{"formula": "low-density amorphous InGaZnO4 (5.24 g/cm³)", "case": "Ga atom (bonded to 4 O; 3.24 Å from the defect) at interstitial H (charge -1; as a hydroxyl; nearest metals Zn at 2.4 Å, In at 2.6 Å, In at 3.0 Å, Ga at 3.2 Å and Ga at 3.2 Å)", "xc": "DFT (r2SCAN)", "remark": "not checked against measurements; a learned potential made the glass; metals trap two of the electrons, and in HSE06 such forms are almost never as stable as charge +1; includes a lasting rearrangement of the glass; without the cell's charged background, about 0.2 eV higher per unit of positive charge; with the core hole its sign may differ", "Ga 1s XPS binding energy shift (initial-state approximation) referenced to the mean of all Ga sites in the defect-free film [eV]": 0.31, "initial-state chemical shift of the Ga 1s XPS binding energy from the same atom's defect-free value [eV]": 0.05}